Computed values

compound, case, theory, remark, "q(EF = E_VBM), Si0.5Ge0.5 [e]", stable charge state for the Fermi level at the Si0.5Ge0.5 conduction band minimum [e]
SiO2 on Si0.5Ge0.5(001) pseudomorphic to Si, "Si dangling bond (backed by two Si and one Ge, a centre of the Pb family) with B in place of the Si near the interface, at a depth of 0.9 Å in the Si0.5Ge0.5 from interface 1", r2SCAN, one site in one model; shallow levels aren't counted, 0.00, -1
interstitial H near the interface of pseudomorphic Si0.5Ge0.5 on Si(001), "6.8 Å into the Si from interface 1, bonded to 2 Si at charge +1, bonded to 1 Si at charge -1", HSE06, one site in one model; shallow levels aren't counted, 1, -1